Simulation summary

Q: What does optB88-vdW give for MnP-type IrSi [Pnma, no. 62]?
A: The calculated band gap is 0.00 eV.

Task: estimate the GFN1-xTB (tight binding) result for Ga₄AlP₄As [Imm2, no. 44] ((010) plane strained biaxially by -0.8%).
Answer: cell volume per atom 22.2 Å^3/atom